{"formula": "Sr2RuInO6", "sg": "Fm-3m, cubic", "xc": "HSE12s", "remark": "not the ground state", "magnetization M [μB/atom]": 0.30}
{"formula": "SnMo3Se8", "sg": "R-3, rhombohedral", "xc": "HSE06", "magnetization M [μB/atom]": 0.40}
{"formula": "CoRh2Pt", "sg": "I-4m2, tetragonal", "case": "fixed RuRh2Pt cell", "xc": "LDA", "magnetization M [μB/atom]": 0.52}
{"formula": "CoAuCu", "sg": "P3m1, trigonal", "case": "biaxially strained by +1% in the (11-20) plane", "xc": "HISS", "magnetization M [μB/atom]": 0.68}
{"formula": "Rh2Co3Ni", "sg": "C2/m, monoclinic", "xc": "TM", "magnetization M [μB/atom]": 1.25}
{"formula": "AgCuNi2O4", "sg": "P-6m2, hexagonal", "xc": "optB86b-vdW", "magnetization M [μB/atom]": 0.23}
{"formula": "corundum V2O3", "sg": "R-3c, rhombohedral", "case": "(10-10) plane strained biaxially by -3%, remaining dimensions unchanged", "xc": "PBEsol", "magnetization M [μB/atom]": 0.41}
{"formula": "VTe2", "sg": "P-3m1, trigonal", "xc": "r2SCAN+rVV10", "magnetization M [μB/atom]": 0.44}
{"formula": "TiAgSn", "sg": "F-43m, cubic", "xc": "PBEsol", "remark": "not the ground state", "magnetization M [μB/atom]": 0.19}
{"formula": "Co2FeAl", "sg": "Fm-3m, cubic", "case": "+1.5% [111] uniaxial strain", "xc": "optB88-vdW", "magnetization M [μB/atom]": 1.24, "expt.": "unstrained Co2FeAl (Fm-3m): saturation moment per atom = 1.32 μB (low temperature compared to Tc, SQUID magnetometry)"}
{"formula": "CoAu2AgIn", "sg": "P3m1", "xc": "PBEsol", "magnetization M [μB/atom]": 0.26}
{"formula": "Ni3Rh", "sg": "Pm-3m, cubic", "xc": "PBEsol", "magnetization M [μB/atom]": 0.64}
{"formula": "V2HfWS8", "sg": "Pmm2, orthorhombic", "case": "fixed V2TiWS8 cell", "xc": "PBEsol", "magnetization M [μB/atom]": 0.11}
{"formula": "Ni4InGe3", "sg": "Im-3m", "case": "on the lattice of Ni4AlGe3", "xc": "PBEsol", "magnetization M [μB/atom]": 0.00}
{"formula": "MnRuBi4", "sg": "P2/m, monoclinic", "xc": "PBEsol", "remark": "not the ground state", "magnetization M [μB/atom]": 0.38}
{"formula": "GdAuZn2Ga", "sg": "I-4m2", "xc": "WC", "magnetization M [μB/atom]": 1.44}
{"formula": "VCu3", "sg": "Pm-3m, cubic", "xc": "HSE12", "magnetization M [μB/atom]": 0.98}
{"formula": "Fr2Mn2BrCl5", "sg": "Amm2, orthorhombic", "case": "+0.8% [100] uniaxial strain", "xc": "PBEsol", "remark": "not the ground state", "magnetization M [μB/atom]": 1.00}
{"formula": "ZnRhF6", "sg": "R-3, rhombohedral", "xc": "WC", "magnetization M [μB/atom]": 0.12}
{"formula": "TiVSn2O8", "sg": "Immm, orthorhombic", "xc": "r2SCAN", "magnetization M [μB/atom]": 0.08}
{"formula": "NbAlCo4", "sg": "F-43m, cubic", "xc": "HSE06", "magnetization M [μB/atom]": 1.01}
{"formula": "FeCoNi2", "sg": "P4/mmm, tetragonal", "case": "(001) plane strained biaxially by +2%, remaining dimensions unchanged", "xc": "PBEsol", "magnetization M [μB/atom]": 1.41}
{"formula": "MgMnCu4Si2S8", "sg": "Pm, monoclinic", "xc": "AM05+U+SOC", "magnetization M [μB/atom]": 0.31}
{"formula": "Ag2CoSn", "sg": "P63/mmc", "case": "on the lattice of Mg2CoSn", "xc": "mTASK", "magnetization M [μB/atom]": 0.43}
{"formula": "Ag2CoSnS4", "sg": "I-42m", "case": "+0.8% biaxial strain in the (100) plane", "xc": "PBEsol", "magnetization M [μB/atom]": 0.00}
{"formula": "Ru2NiPtO8", "sg": "Immm, orthorhombic", "case": "fixed Ru2PdPtO8 cell", "xc": "HSE06", "magnetization M [μB/atom]": 0.17}
{"formula": "Ba2OsBiO6", "sg": "R-3, rhombohedral", "case": "uniaxially strained by +1.5% along [1-100], zero transverse strain", "xc": "r2SCAN", "remark": "not the ground state", "magnetization M [μB/atom]": 0.30}
{"formula": "TbAgTe2", "sg": "P-42_1m, tetragonal", "xc": "r2SCAN", "magnetization M [μB/atom]": 0.00}
{"formula": "NiY2GeO6", "sg": "R-3, rhombohedral", "xc": "HSE06", "magnetization M [μB/atom]": 0.20}
{"formula": "MnSbO2I", "sg": "P21/m", "case": "on the lattice of CdSbO2I", "xc": "mTASK", "magnetization M [μB/atom]": 1.00}
{"formula": "YCrF6", "sg": "R-3, rhombohedral", "xc": "PBEsol+SOC", "magnetization M [μB/atom]": 0.37}
{"formula": "Ni6Au3ZnCu2", "sg": "C2/m, monoclinic", "xc": "r2SCAN", "magnetization M [μB/atom]": 0.27}